Computed values

We ran DFT-LDA on Cl3I3In2Pb [P1, triclinic] (remark: doubtful: it includes the strain energy of another functional's geometry) and found that its alloy formation enthalpy from the R3 parent compounds In2PbI6 and In2PbCl6 is 22.26 meV atom⁻¹.